DFT results

r²SCAN+rVV10 gives tetragonal tin difluoride a heat of formation of -2.44 eV/atom. Measurements on SnF2 (C2/c) find a formation enthalpy of -648.5 kJ/mol (298.15 K).

r2SCAN gives Tl2MgNiAl14F48 (R3m) a theoretical density of 3.20 g/cc, an E_hull (compound itself excluded from the hull) of 14 meV per atom and a cohesive energy of 5.24 eV/atom.

r²SCAN+U gives LiFeInWO6 (P1) a volume of 11.1 Å^3/atom.

r2SCAN gives Mg3TiSn2N6 (Pmc21) a volume of 13.3 Å^3/atom.

r2SCAN gives K4TeAt2 (I4/mmm) a calculated lowest direct bandgap of 2.30 eV.

r²SCAN+rVV10 gives Ca2CuTa3N6 (R-3m) a heat of formation of -1.25 eV/atom.

phonons at Γ and the response to a field (r²SCAN) gives Be2Si2As3P (C2) an ε_static as supplied to AMSET of 10.4 and an effective polar optical phonon energy ħω_po of 55 meV.

r2SCAN predicts that BaNi4F12 (Im-3) has a polarization-dependent reflectance difference (555 nm) of 0 points.

Slack's formula on r²SCAN+U's elastic constants gives Zn2FeF6 (C2/m) a Slack-model lattice thermal conductivity κ_L at 300 K of 1.1 W/(m K).

r²SCAN+rVV10 gives BaNiC2 (P41) a calculated VBM–CBM gap of 1.08 eV.

r2SCAN predicts that antiperovskite Ca3SnO has a heat of formation of -1.81 eV/atom.

r2SCAN gives PbTi2SnW2O12 (Pc) an elastic shear modulus of 61 GPa and a Young's modulus of 156 GPa.